Computed values

Formula	Theory	Remark	Singlet TS enthalpy relative to isolated reactants (T = 298 K) [kJ mol⁻¹]
GeH4 + SiH2Cl2 → GeH3Cl + SiH3Cl (gas-phase ligand exchange)	r2SCAN-D4//ωB97X-D3(BJ)	not checked against measurements	176.2